## magnesium cadmium zinc selenide MgCdZn2Se4 in #6
PET-MAD-S 1.6+D3(BJ) (machine-learned potential) results
remark: without LO-TO splitting
highest-frequency Γ mode without LO–TO splitting: 310 cm-1

## NaAlS2 in I41/amd
PBE+D3 results
remark: doubtful; without LO-TO splitting
highest-frequency Γ mode without LO–TO splitting: 477 cm-1

## lead germanide PbGe3 in #156, constrained to the SnGe3 lattice
SevenNet-l3i5 (machine-learned potential) results
remark: without LO-TO splitting
highest-frequency Γ mode without LO–TO splitting: 241 cm-1

## gallium aluminum nitride Ga2AlN3 in #186
PBE results
remark: without LO-TO splitting
highest-frequency Γ mode without LO–TO splitting: 785 cm-1

## InGa2NAs2 in #156
SevenNet-l3i5 (machine-learned potential) results
remark: without LO-TO splitting
highest-frequency Γ mode without LO–TO splitting: 475 cm-1

## sodium lithium vanadium selenide NaLiV2Se4 in #10
MACE-MPA-0 (machine-learned potential) results
remark: without LO-TO splitting
highest-frequency Γ mode without LO–TO splitting: 225 cm-1

## Fe2Au3 intermetallic in #139
EAM (force field) results
remark: without LO-TO splitting
highest-frequency Γ mode without LO–TO splitting: 200 cm-1

## RbLiSO4 in #173
MACE-MPA-0 (machine-learned potential) results
remark: without LO-TO splitting
highest-frequency Γ mode without LO–TO splitting: 1115 cm-1

## indium gallium oxide InGaO3 in #161, +4.5% strain along [0001], no Poisson relaxation
PBEsol results
remark: without LO-TO splitting
highest-frequency Γ mode without LO–TO splitting: 594 cm-1

## Ir2NbVO8 in Pmmm
SevenNet-0 (machine-learned potential) results
remark: without LO-TO splitting
highest-frequency Γ mode without LO–TO splitting: 695 cm-1

## titanium vanadium tungsten carbide Ti3VWC5 in #160
PET-OMat-S (machine-learned potential) results
remark: without LO-TO splitting
highest-frequency Γ mode without LO–TO splitting: 687 cm-1

## tin cadmium oxide SnCdO2 in #99
LDA results
remark: without LO-TO splitting
highest-frequency Γ mode without LO–TO splitting: 488 cm-1